LAK on r2SCAN geometries run on amorphous Ga-Zn oxide (Ga:Zn = 1:1), O atom (neighbours Ga at 1.85 Å (which has 4 O), Ga at 1.89 Å (3 O), Ga at 1.97 Å (5 O); 2.77 Å from the defect) at an O vacancy holding one H (charge 0; as H on metal; the missing O was bonded to 3 Ga; nearest metals Ga at 1.6 Å, Ga at 2.0 Å, Ga at 2.1 Å, Zn at 3.2 Å and Zn at 3.3 Å) (remark: a learned potential made the glass; it may ionize in a larger cell; this form is never the stable one in HSE06) finished: l = 0 component of the spin population in the atom's PAW augmentation sphere = 0.008 electrons, l = 1 projected spin population in the atom's PAW augmentation sphere = 0.071 electrons
ωB97M-V/SMD//B3LYP-D4 run on intermediate in the aqueous oxidation of the Ge-Si bond of GeH2(OH)-SiH3 (a cluster model of SiGe) by peracetic acid with HF, 3 further explicit waters, etchant at 1 mol/L, its parts already together, multistep oxidation; at this point: with the bond whole finished: WBI(Ge–Si_leaving) = 0.88, central Ge atomic charge (IAO) = 0.53 e, IAO charge on the leaving Si = 0.62 e
HSE06 run on C (Fd-3m), Al on C's site next to Be on C's site, charge +1, spin 1, about C3v symmetry, nucleus: C with 4 C at 1.50 to 1.55 Å, 1.5 Å from the atom with the most spin, mean of 3 alike finished: A_iso(¹³C) = -6.23 MHz, axial component b of the carbon-13 hyperfine tensor (A∥ = a + 2b) = 0.85 MHz, atomic spin population (Voronoi partitioning) = 0.002 electrons, local s-channel spin population (PAW-sphere projection) = -0.002 electrons, local p-channel spin population (PAW-sphere projection) = -0.001 electrons
HSE06 run on interstitial Si near the interface of HfO2/SiO2 on Si(001), 1.7 Å into the amorphous SiO2 from interface 2, the first interface of SiO2 with HfO2, bonded to 2 O at charge +2, bonded to 3 O + 1 Si at charge 0, Fermi level at the VBM of Si, against Si (remark: one site in one model; includes a wider rearrangement of the stack; the defect moves or rebonds away from this site; not checked against measurements) finished: formation energy, charge state 0 = 2.71 eV
r²SCAN run on wurtzite AlN co-doped with Sr (12.5% of cation sites) and Si (12.5% of cation sites), no applied stress, one quasirandom Al36Sr6Si6N48 supercell, single-domain homogeneous reversal by way of the h-BN-type structure (remark: the same calculation in r2SCAN+rVV10 missed its lab check; real films switch at far lower fields) finished: forward-switching intrinsic Ec, from the steepest gradient of the energy–polarization path = 43.1 MV/cm, intrinsic coercive field from max. dE/dP along the path, backward switching = 40.6 MV/cm
r2SCAN+rVV10 run on Br-covered ZrN(100) at a coverage of 2.4 Br atoms/nm², starting from the clean surface, removal of one surface atom as ZrBr(g), simulation cell with a 0.84 nm² cross-section parallel to the surface (remark: not checked against measurements; an upper bound) finished: E_removal (easiest site found, any ligands from the surface) = 8.54 eV
r2SCAN with semicore states run on non-crystalline Ga-Zn oxide of metal composition Ga:Zn = 5:1, O atom (bonded to 2 Ga and 1 Zn at 1.84 to 2.10 Å), undefected host, quenched structure no. 7 (remark: such values missed their lab check; a learned potential made the glass) finished: ¹⁷O quadrupolar coupling constant C_Q = 4.96 MHz
LAK on r2SCAN geometries run on amorphous In-Ga-Zn oxide (In:Ga:Zn = 5:1:6), Ga atom (bonded to 4 O at 1.85 to 1.90 Å), defect-free, quenched sample 5 (remark: such values missed their lab check; a learned potential made the glass; the sign means little, as η is near 1) finished: quadrupole interaction constant C_Q of the ⁷¹Ga nucleus = 25.2 MHz